DFT results

r2SCAN meta-GGA predicts that GaAl₃P₂Sb₂ (Cm, monoclinic) has a ΔHf of -0.4 eV per atom. HSE06 hybrid DFT gives In₃AlGaP₅ (C222₁, orthorhombic) a ΔHf of -0.4 eV per atom. r2SCAN meta-GGA predicts that V4C2PS (P-6m2) has a ΔHf of -0.8 eV per atom. PET-MAD-S 1.6 (machine-learned potential) predicts that ZrInAl₂ (I4̄m2, tetragonal) has a ΔHf of -0.4 eV per atom.